Computed values

- MnCu2AgSe4 in I-42m, substitutional Pb on the Ag site (Pb_Ag), 1-in-4 replacement: DFT (PBEsol) substitution energy -0.68 eV
- Ta2Si in I4/mcm, substitutional Be on the Si site (Be_Si), 12.5% Be doping: r2SCAN meta-GGA lattice constant a 6.155 Å, lattice constant c 5.022 Å, mean distance from the doped site to its 10 nearest neighbours 2.562 Å, change in volume per atom -0.968 %
- Al5Ni2Nb(100) in I4/mmm, 5.9 Å thick film: HSE06 hybrid DFT (remark: doubtful: it includes the strain energy of another functional's geometry) surface energy 1.89 J/m2
- Pt5Ru in Amm2: SevenNet-0 (machine-learned potential) bulk modulus 242 GPa